compound & space group & case & theory & remark & workfunction [eV] \\
\hline
sodium barium ruthenium oxide NaBa2RuO6 & Fm-3m, no. 225 & (110) surface plane, 8.7 Å thick & PBEsol & - & 4.55 \\
Sc3Ir2In3 intermetallic & - & (10-10) slab, around 13 Å in thickness, indices relative to the ordered structure's axes & HSE06 & doubtful: this k-mesh is coarse for a metal & 3.46 \\